Calculated properties

compound & symmetry & case & method & result \\
\hline
Sc$_{2}$SnI$_{2}$ & R$\bar{3}$m, rhombohedral & - & Boltzmann equation in r²SCAN+rVV10 & mean width of the phonons, as a share of their frequency, in r2SCAN at 300 K 1.5 % \\
NiVO$_{4}$ & C2/c, monoclinic & temperature: 300 & Boltzmann equation in r²SCAN & mean width of the phonons, as a share of their frequency, in r2SCAN at 300 K 1.4 %; share of the lattice thermal conductivity that is tunnelling between modes in r2SCAN at 300 K 2.96 % \\
Ag$_{8}$SiS$_{6}$ & Pna2$_{1}$, orthorhombic & - & Boltzmann equation in r²SCAN & mean width of the phonons, as a share of their frequency, in r2SCAN at 300 K 40.2 % \\
Gd$_{3}$YO$_{6}$ & R$\bar{3}$, rhombohedral & - & Boltzmann equation in r²SCAN & mean width of the phonons, as a share of their frequency, in r2SCAN at 300 K 1.7 % \\